{"formula": "Cu2InGaTe4", "sg": "Pmm2", "xc": "DFT (PBEsol)", "energy relative to the I-42m order [meV/atom]": 2.068}
{"formula": "BeHgGe2As4", "sg": "P1", "xc": "DFT (PBEsol)", "energy relative to the I-42m order [meV/atom]": 11.14}